Simulation summary

With rev-vdW-DF2, we obtain for a Re-for-Mo substitution (Re_Mo) (next to 4 S and 2 Te) in a sheet of ordered MoS1.5Te0.5 (1 out of 12) (remark: doubtful) a WF of 4.8 eV. Calculations on a Rb-for-Ba substitution (Rb_Ba) in rock-salt barium oxide (space group Fm-3m, #225) (1 out of 27) with PBEsol yield a substitution energy E_sub of 3.3 eV. Calculations on CaGa4O7 (space group C2/c, #15) with N12 yield a formation energy from the elements of -2.2 eV/atom. With PBEsol, we obtain for a film with its surfaces parallel to the (100) planes of PdNiP (film thickness ~14 Å, plane indexed on the ordered lattice, Pt replacing the outermost Ni atoms) a nearest-neighbor distance averaged over all atoms of 2.263 Å, a thickness between the outermost atoms of 13.74 Å and a first-neighbor distance from a substitutional site to the film's host atoms of 2.256 Å. Calculations on a Cl-for-Se substitution (Cl_Se) (site 1 of 3) in K2GeSe3 (space group P-1, #2) (1 out of 18) with HSE06 yield a calculated maximum bandgap in the neighbourhood of the Fermi energy of 1.204 eV, a calculated electronic gap between occupied and empty levels of 1.204 eV, a total magnetization of the cell of 1 μ_B and a maximum local spin moment of 0.210 μ_B. Calculations on BaSr3Hf2Se8 (space group Pm) with SOGGA11-X (remark: doubtful: it includes the strain energy of another functional's geometry) yield a Ba2HfSe4–Sr2HfSe4 mixing energy (P21/m endmembers as reference) of 13.08 meV/atom. Calculations on the (100) surface plane of Mg2LaZn2 (space group I4/mmm, #139) (film 8.6 angstroms in thickness) with HSE12 (remark: doubtful: it includes the strain energy of another functional's geometry) yield a surface formation energy of 0.9 J m⁻². With HSE06, we obtain for the (100) surface plane of bismuth orthoborate (BiBO3) (space group P21/c, #14) (film 12.4 angstroms in thickness) a calculated band gap Eg of 4.9 eV. Calculations on the (010) surface of Sn2STe (space group Pmc21) (4.6 Å film) with HSE06 (remark: doubtful: the cells may differ in a second way, such as a distortion that only some of them made, so their differences needn't come from the stated change) yield a surface formation energy of 0.1 J m⁻². Calculations on the (11-20) surface of CsLaSTe (space group R3m) (11.2 Å film) with optB88-vdW (remark: doubtful: it includes the strain energy of another functional's geometry) yield a surface formation energy of 0.6 J m⁻². Calculations on the (11-20) surface plane of PtNi3Al6 (space group P3m1, #156) (film 8.1 angstroms in thickness) with HISS yield a WF of 4.8 eV. Calculations on TaNbSn (space group I4mm, #107) with PBEsol yield a calculated band gap Eg of 0.0 eV. Calculations on the (110) surface plane of Zr5Ru4Ni (space group P4/mmm, #123) (film 6.8 angstroms in thickness) with r²SCAN yield a nearest-neighbor distance averaged over all atoms of 2.727 Å, a film thickness (nucleus to nucleus) of 4.694 Å and a smallest interatomic separation of 2.612 Å. With PBEsol, we obtain for the (11-20) surface plane of WCoNi2Si5 (space group P3m1, #156) (film 3.7 angstroms in thickness) a density of states within about 0.2 eV of the Fermi energy of 0.621 states/eV per atom. Calculations on Ba2Au5Ga (space group I4mm, #107) with HSE12 yield a calculated band gap Eg of 0.0 eV. With PET-OMat-S (machine-learned potential), we obtain for the (110) surface of WPtNi (space group I4mm) (9.6 Å film) a surface formation energy of 2.5 J m⁻². With r²SCAN, we obtain for a neutral Rh vacancy (6-fold site) in Ba3Rh7B2 (space group C2/m) (36-atom cell, from the pure elements) an energy of formation of 1.3 eV. With LDA, we obtain for TaMoRu5Co (space group I4mm, #107) a density of states within about 0.4 eV of the Fermi energy of 1.038 states/eV per atom. With HSE06, we obtain for a film with its surfaces parallel to the (010) planes of YPt2In (film thickness ~9 Å, plane indexed on the ordered lattice, Al replacing the outermost In atoms) a density of states within about 0.2 eV of the Fermi energy of 0.397 states/eV per atom. Calculations on a neutral Ag vacancy defect (Vac_Ag) (site 1 of 3) in Ag5Al3 (space group C2/m, #12) (24-atom supercell) with r²SCAN yield a density of states within about 0.4 eV of the Fermi energy of 0.247 states/eV per atom. With MEAM (force field), we obtain for the (311) surface plane of L12 PtNi3 (film 6.5 angstroms in thickness) a surface formation energy of 2.0 J m⁻². Calculations on Sc5Ga2N7 (space group C2/m, #12) with PBEsol yield an electron effective mass m* of 0.40 mₑ. Calculations on Pt substituting for Ti in tetragonal PbTiO3 (space group P4mm) (1 in 6) with r²SCAN yield a substitution energy E_sub of 8.9 eV. With PBEsol, we obtain for neutral F at an interstitial site (F_i) in ordered ZnSe0.125Te0.875 (space group Cm, #8) (vs. pure elements, 32 atoms/cell) an energy of formation of -1.8 eV. Calculations on the (100) surface plane of orthorhombic VIr (film 5.8 angstroms in thickness) with r2SCAN+SOC yield a density of states within about 0.2 eV of the Fermi energy of 0.988 states/eV per atom. Calculations on an ultrathin sheet of Hf3Te2 (space group I4/mmm, #139) (1 ML) with r2SCAN+D3(BJ) yield a WF of 4.0 eV. Calculations on SrTa4O11 (space group P6322, #182) with PBEsol yield a formation energy from the elements of -3.0 eV/atom. With r²SCAN, we obtain for a N-for-S substitution (N_S) in UPS (space group P4/nmm, #129) (1 out of 8) (remark: doubtful) a substitution energy E_sub of 1.3 eV. Calculations on a sheet of HfTiSnS6 (space group Cm) (2 layers) with TASK (remark: doubtful) yield an IP of 6.9 eV. With HSE06, we obtain for the (100) surface plane of MgAg2SiS4 (space group I-42m, #121) (film 11.0 angstroms in thickness) a calculated band gap Eg of 2.6 eV. Calculations on a neutral Ag vacancy defect (Vac_Ag) in Mg3AgIn (space group Pm-3m, #221) (vs. pure elements, 30 atoms/cell) with TM (remark: doubtful: it includes the strain energy of another functional's geometry) yield an energy of formation of 0.8 eV. Calculations on the (010) surface plane of ZrTi5C6 (space group C2/m, #12) (film 13.9 angstroms in thickness) with HISS yield a calculated band gap Eg of 0.0 eV.